DFT results

## interstitial O at the metastable form of the coincidence interface of Al-terminated θ-CuAl2(001) with N-terminated WC-type TaN(0001), one solute atom per 1.08 nm², with TaN strained 0.1% and -3.7% to fit a 3:15 surface-cell match at 15° rotation
DFT (r2SCAN) results
remark: not checked against measurements; an idealized interface, with no sites tried inside the TaN; the clean interface may be only metastable; a lower structure may exist; the fracture surfaces are metastable; the host has moments that may be an artifact; the conductor would break within itself first
E_seg,FS (interstitial site in bulk CuAl2, solute on the CuAl2 fracture surface, negative if favourable): -0.49 eV